{"formula": "Co2PtNi2", "case": "(10-11) surface slab, ~9 Å thick, indexed on the ordered crystal's axes, outermost Co replaced by Mn", "xc": "HSE06", "near-Fermi-level density of states (DOS, window half-width ≈ 0.2 eV) [states/eV per atom]": 0.314, "spin polarization near the Fermi level [%]": -8.51, "maximum spin magnetic moment on a single atom [Bohr magnetons]": 4.208}
{"formula": "B2 HfRu(110) surface", "sg": "#221", "case": "film thickness 4.5 Å", "xc": "PBEsol", "surface formation energy [J/m²]": 2.4}
{"formula": "Y3NpSb4", "sg": "#221", "xc": "PET-OMat-S (machine-learned potential)", "V/N [Å³/atom]": 30}
{"formula": "Zr3Ir", "sg": "#223", "xc": "r2SCAN", "cell length a [Å]": 5.405, "calculated density [g/cm³]": 9.801, "nearest-neighbor distance averaged over all atoms [Å]": 2.782, "average distance from Zr to its 14 nearest neighbors [Å]": 3.140}
{"formula": "LaAuSn", "sg": "P63mc", "xc": "r2SCAN", "remark": "doubtful: it includes the strain energy of another functional's geometry", "heat of formation [eV/atom]": -1.0}
{"formula": "delta-Pd2Al3", "case": "Pd-site Co, site fraction 1/18", "xc": "rVV10", "remark": "doubtful: the average over energy may be far from the value at the Fermi level itself, and can even change the other way", "near-Fermi-level density of states (DOS, window half-width ≈ 0.4 eV) [states/eV per atom]": 0.250}
{"formula": "Ta2NbWS8", "sg": "#25", "case": "neutral W-on-Ta antisite defect (site 2 of 2), 24-atom simulation cell", "xc": "MS-B86bl", "near-Fermi-level density of states (DOS, window half-width ≈ 0.4 eV) [states/eV per atom]": 0.487}
{"formula": "BaSrGe3", "sg": "#63", "xc": "HSE06", "remark": "doubtful: it includes the strain energy of another functional's geometry", "heat of formation [eV/atom]": -0.5}
{"formula": "Lu2Au2Sn(100) surface", "sg": "#136", "case": "film thickness 11.6 Å", "xc": "HISS", "remark": "doubtful: it includes the strain energy of another functional's geometry", "surface formation energy [J/m²]": 1.4}
{"formula": "ditantalum silicide", "sg": "#140", "case": "Si-site Cr, site fraction 1/8", "xc": "r2SCAN", "near-Fermi-level density of states (DOS, window half-width ≈ 0.4 eV) [states/eV per atom]": 0.596}
{"formula": "Ca5RhPd4(110) surface", "sg": "#123", "case": "film thickness 7.4 Å", "xc": "r²SCAN+SOC", "remark": "doubtful: it includes the strain energy of another functional's geometry", "surface formation energy [J/m²]": 0.9}
{"formula": "YRuAl11", "sg": "#12", "case": "Y-site Lu, site fraction 1/4", "xc": "r²SCAN+SOC", "near-Fermi-level density of states (DOS, window half-width ≈ 0.4 eV) [states/eV per atom]": 0.389}
{"formula": "Sc5SiSe4", "sg": "I4/m", "xc": "r2SCAN", "cell length a [Å]": 8.690, "length of lattice vector c [Å]": 5.447, "calculated density [g/cm³]": 4.592, "nearest-neighbor distance averaged over all atoms [Å]": 2.667, "average distance from Si to its 6 nearest neighbors [Å]": 2.646}
{"formula": "Ba2TiTaO6", "sg": "#225", "xc": "HSE06", "remark": "doubtful", "near-Fermi-level density of states (DOS, window half-width ≈ 0.4 eV) [states/eV per atom]": 0.189}
{"formula": "Rb2NiBr4Cl2", "sg": "#139", "case": "Ni-site Pt, site fraction 1/4", "xc": "r2SCAN", "substitution energy [eV]": -0.6}
{"formula": "ordered Zr0.6Ti0.4N(010) surface", "sg": "#71", "case": "film thickness 8.9 Å", "xc": "PBEsol", "surface formation energy [J/m²]": 1.5}